Compound & Space group & Method & Result \\
\hline
tetragonal Ni5SiS2 & I4/mmm & r²SCAN+rVV10 & shortest Ni–S distance 2.19 Å; closest Ni–Ni contact distance 2.44 Å; shortest Ni–Si distance 2.44 Å \\
orthorhombic CaSn3Te4 (calcium tin telluride) & Cmmm & r²SCAN+rVV10 & shortest Ca–Te distance 3.17 Å; shortest Sn–Te distance 3.18 Å \\
rhombohedral CaPb2As2 (calcium lead arsenide) & R-3m & r²SCAN+rVV10 & shortest Pb–As distance 2.84 Å; shortest Ca–As distance 3.01 Å \\
tetragonal LaScAs (lanthanum scandium arsenide) & P4/nmm & r²SCAN+rVV10 & shortest Sc–As distance 2.87 Å; shortest La–As distance 3.15 Å \\
Zr3Pt3ZnIn2 & Amm2 & DFT-r2SCAN & shortest Pt–Zn distance 2.59 Å; shortest Pt–In distance 2.72 Å; shortest Zr–Pt distance 2.78 Å \\
monoclinic C10H9Br4N3Pt & P2_1/m & r²SCAN+rVV10 & shortest N–H distance 1.02 Å; shortest C–H distance 1.08 Å; shortest C–N distance 1.35 Å; shortest Pt–N distance 2.07 Å; shortest Pt–Br distance 2.47 Å \\
tetragonal Sr2Pd4As3 (strontium palladium arsenide) & I-4m2 & DFT-r2SCAN & shortest Pd–As distance 2.42 Å; shortest Sr–As distance 3.26 Å \\
PdPt3Cu2 & Fddd & DFT-r2SCAN & closest Pt–Pt contact distance 2.67 Å; shortest Pt–Cu distance 2.70 Å; shortest Pd–Cu distance 2.71 Å \\
trigonal Bi3Te2Se & P-3m1 & r²SCAN+rVV10 & closest Bi–Bi contact distance 3.02 Å; shortest Bi–Te distance 3.05 Å; shortest Bi–Se distance 3.09 Å \\
orthorhombic NaAlSiS4 & Cmcm & DFT-r2SCAN & shortest Si–S distance 2.13 Å; shortest Al–S distance 2.26 Å; shortest Na–S distance 2.86 Å \\
monoclinic CsPd(SO4)2 & C2/m & DFT-r2SCAN & shortest S–O distance 1.45 Å; shortest Pd–O distance 2.03 Å; shortest Cs–O distance 3.17 Å \\
rhombohedral LiTl4AcO8 (lithium thallium actinium oxide) & R3m & DFT-r2SCAN & shortest Li–O distance 1.97 Å; shortest Tl–O distance 2.13 Å; shortest Ac–O distance 2.36 Å \\
tetragonal Nb4Fe4Si7 (niobium iron silicide) & I4/mmm & DFT-r2SCAN & shortest Fe–Si distance 2.32 Å; closest Si–Si contact distance 2.38 Å; shortest Nb–Si distance 2.65 Å \\
cubic La11Ru12C18 (lanthanum ruthenium carbide) & I-43m & DFT-r2SCAN & closest C–C contact distance 1.44 Å; shortest Ru–C distance 1.92 Å; shortest La–C distance 2.78 Å; shortest La–Ru distance 3.11 Å \\
G-phase Hf6Co16Si7 & - & DFT-r2SCAN & shortest Co–Si distance 2.31 Å; shortest Hf–Co distance 2.74 Å \\
BaLaCoTaO6 & Cm & r²SCAN+U & shortest Ta–O distance 1.95 Å; shortest Co–O distance 2.10 Å; shortest La–O distance 2.43 Å; shortest Ba–O distance 2.61 Å \\